DFT results

With r2SCAN+rVV10, we obtain for an unsupported 6-cation-layer HfO2 (101) slab cleaved from the tetragonal P42/nmc phase (indexed on a 3.6 × 3.6 × 5.2 Å cell, bare, doped with 1 Ta for Hf and 1 N for O per 45 Å² cell, dopants in the outermost cation layer) (remark: not checked against measurements; the doped film is only metastable) a min. Ta–N dist. of 3.95 Å and a mean bond-vector change far from the dopant atoms of 0.02 Å.